Computed values

* hcp Au: DFT-PBE density of states within about 0.2 eV of the Fermi level 0.303 states/eV per atom, mean Fermi velocity 12.88 10⁵ m/s, shear modulus (Hill average) 25.77 GPa, Young's modulus (Hill average) 72.97 GPa, elastic constant C11 189.2 GPa, elastic constant C12 138.4 GPa [lab value: Au (fcc, Fm-3m): shear modulus = 28 GPa (polycrystal), Young's modulus = 79 GPa]
* Ba2Cu3O4Cl2 (space group I4/mmm), +0.75% shear strain between [001] and [100]: PET-OMAD-S (machine-learned potential) energy relative to the unstrained cell 0.038 meV/atom, shear stress 0.096 GPa